Compound  System  Functional  Remark  Result
gaseous SiI3CH2CHCH2  10 Pa in 100 Pa of N2  unimolecular rate theory on r2SCAN-D4//PBE0-D3(BJ)  the same calculation in ωB97M-V missed its lab check on main-group rates; faster routes may be missing  log10 of the upper limit to the total single-step unimolecular decomposition rate in s⁻¹ at 100 °C -15.3; log10 of the upper limit to the total single-step unimolecular decomposition rate in s⁻¹ at 200 °C -8.0; log10 of the upper limit to the total single-step unimolecular decomposition rate in s⁻¹ at 300 °C -3.3; log10 of the upper limit to the total single-step unimolecular decomposition rate in s⁻¹ at 400 °C 0.0; temperature at which the upper bound on the total single-step unimolecular decomposition rate constant reaches 0.01 s⁻¹ 335 °C
gaseous MeCpH  10 Pa in 100 Pa of N2, MeCpH: 1-methylcyclopentadiene  unimolecular rate theory on ωB97M-V//PBE0-D3(BJ)  this method missed its lab check on main-group rates; faster routes may be missing  log10 of the upper limit to the total single-step unimolecular decomposition rate in s⁻¹ at 100 °C -29.8; log10 of the upper limit to the total single-step unimolecular decomposition rate in s⁻¹ at 200 °C -19.9; log10 of the upper limit to the total single-step unimolecular decomposition rate in s⁻¹ at 300 °C -13.4; log10 of the upper limit to the total single-step unimolecular decomposition rate in s⁻¹ at 400 °C -8.8; temperature at which the upper bound on the total single-step unimolecular decomposition rate constant reaches 0.01 s⁻¹ 640 °C
gaseous CoF2  10 Pa in 100 Pa of N2  unimolecular rate theory on r2SCAN-D4//PBE0-D3(BJ)  the same calculation in ωB97M-V missed its lab check on main-group rates; the program warned about an electronic state  log10 of the upper limit to the total single-step unimolecular decomposition rate in s⁻¹ at 100 °C -61.9; log10 of the upper limit to the total single-step unimolecular decomposition rate in s⁻¹ at 200 °C -46.5; log10 of the upper limit to the total single-step unimolecular decomposition rate in s⁻¹ at 300 °C -36.5; log10 of the upper limit to the total single-step unimolecular decomposition rate in s⁻¹ at 400 °C -29.5
gaseous MoOBr3  10 Pa in 100 Pa of N2  unimolecular rate theory on r2SCAN-D4//PBE0-D3(BJ)  the same calculation in ωB97M-V missed its lab check on main-group rates  log10 of the upper limit to the total single-step unimolecular decomposition rate in s⁻¹ at 100 °C -24.5; log10 of the upper limit to the total single-step unimolecular decomposition rate in s⁻¹ at 200 °C -16.2; log10 of the upper limit to the total single-step unimolecular decomposition rate in s⁻¹ at 300 °C -11.0; log10 of the upper limit to the total single-step unimolecular decomposition rate in s⁻¹ at 400 °C -7.4; temperature at which the upper bound on the total single-step unimolecular decomposition rate constant reaches 0.01 s⁻¹ 665 °C
gaseous WO2I  10 Pa in 100 Pa of N2  unimolecular rate theory on ωB97M(2)//PBE0-D3(BJ)  the same calculation in ωB97M-V missed its lab check on main-group rates  log10 of the upper limit to the total single-step unimolecular decomposition rate in s⁻¹ at 100 °C -33.3; log10 of the upper limit to the total single-step unimolecular decomposition rate in s⁻¹ at 200 °C -23.7; log10 of the upper limit to the total single-step unimolecular decomposition rate in s⁻¹ at 300 °C -17.5; log10 of the upper limit to the total single-step unimolecular decomposition rate in s⁻¹ at 400 °C -13.3
gaseous NO  10 Pa in 100 Pa of N2  unimolecular rate theory on r2SCAN-D4//PBE0-D3(BJ)  the same calculation in ωB97M-V missed its lab check on main-group rates  log10 of the upper limit to the total single-step unimolecular decomposition rate in s⁻¹ at 100 °C -80.2; log10 of the upper limit to the total single-step unimolecular decomposition rate in s⁻¹ at 200 °C -61.8; log10 of the upper limit to the total single-step unimolecular decomposition rate in s⁻¹ at 300 °C -49.8; log10 of the upper limit to the total single-step unimolecular decomposition rate in s⁻¹ at 400 °C -41.4
gaseous SiI3N(C(CH3)(NCH3))(CH3)  10 Pa in 100 Pa of N2  unimolecular rate theory on CCSD(T)//PBE0-D3(BJ)  the same calculation in ωB97M-V missed its lab check on main-group rates; faster routes may be missing  log10 of the upper limit to the total single-step unimolecular decomposition rate in s⁻¹ at 100 °C -20.4; log10 of the upper limit to the total single-step unimolecular decomposition rate in s⁻¹ at 200 °C -12.4; log10 of the upper limit to the total single-step unimolecular decomposition rate in s⁻¹ at 300 °C -7.2; log10 of the upper limit to the total single-step unimolecular decomposition rate in s⁻¹ at 400 °C -3.5; temperature at which the upper bound on the total single-step unimolecular decomposition rate constant reaches 0.01 s⁻¹ 450 °C
gaseous Ru(tmm)(CO)3  10 Pa in 100 Pa of N2, tmm: trimethylenemethane  unimolecular rate theory on CCSD(T)//PBE0-D3(BJ)  the same calculation in ωB97M-V missed its lab check on main-group rates  log10 of the upper limit to the total single-step unimolecular decomposition rate in s⁻¹ at 100 °C -6.9; log10 of the upper limit to the total single-step unimolecular decomposition rate in s⁻¹ at 200 °C -1.5; log10 of the upper limit to the total single-step unimolecular decomposition rate in s⁻¹ at 300 °C 2.0; log10 of the upper limit to the total single-step unimolecular decomposition rate in s⁻¹ at 400 °C 4.3; temperature at which the upper bound on the total single-step unimolecular decomposition rate constant reaches 0.01 s⁻¹ 190 °C
gaseous OCHCHCO  10 Pa in 100 Pa of N2  unimolecular rate theory on ωB97M(2)//PBE0-D3(BJ)  the same calculation in ωB97M-V missed its lab check on main-group rates; faster routes may be missing; the fastest channel needs a change of spin, so may be far slower; a species has a lower, rearranged form  log10 of the upper limit to the total single-step unimolecular decomposition rate in s⁻¹ at 100 °C -27.2; log10 of the upper limit to the total single-step unimolecular decomposition rate in s⁻¹ at 200 °C -18.2; log10 of the upper limit to the total single-step unimolecular decomposition rate in s⁻¹ at 300 °C -12.4; log10 of the upper limit to the total single-step unimolecular decomposition rate in s⁻¹ at 400 °C -8.4; temperature at which the upper bound on the total single-step unimolecular decomposition rate constant reaches 0.01 s⁻¹ 680 °C
gaseous WBr3  10 Pa in 100 Pa of N2  unimolecular rate theory on PBE0-D3(BJ)  the same calculation in ωB97M-V missed its lab check on main-group rates; a ground state's spin is unsure  log10 of the upper limit to the total single-step unimolecular decomposition rate in s⁻¹ at 100 °C -36.3; log10 of the upper limit to the total single-step unimolecular decomposition rate in s⁻¹ at 200 °C -26.0; log10 of the upper limit to the total single-step unimolecular decomposition rate in s⁻¹ at 300 °C -19.4; log10 of the upper limit to the total single-step unimolecular decomposition rate in s⁻¹ at 400 °C -14.8
gaseous WO2Br  10 Pa in 100 Pa of N2  unimolecular rate theory on ωB97M-V//PBE0-D3(BJ)  this method missed its lab check on main-group rates; spin-contaminated  log10 of the upper limit to the total single-step unimolecular decomposition rate in s⁻¹ at 100 °C -41.7; log10 of the upper limit to the total single-step unimolecular decomposition rate in s⁻¹ at 200 °C -30.2; log10 of the upper limit to the total single-step unimolecular decomposition rate in s⁻¹ at 300 °C -22.9; log10 of the upper limit to the total single-step unimolecular decomposition rate in s⁻¹ at 400 °C -17.7
gaseous MoCl3  10 Pa in 100 Pa of N2  unimolecular rate theory on r2SCAN-D4//PBE0-D3(BJ)  the same calculation in ωB97M-V missed its lab check on main-group rates  log10 of the upper limit to the total single-step unimolecular decomposition rate in s⁻¹ at 100 °C -40.6; log10 of the upper limit to the total single-step unimolecular decomposition rate in s⁻¹ at 200 °C -29.3; log10 of the upper limit to the total single-step unimolecular decomposition rate in s⁻¹ at 300 °C -22.1; log10 of the upper limit to the total single-step unimolecular decomposition rate in s⁻¹ at 400 °C -17.1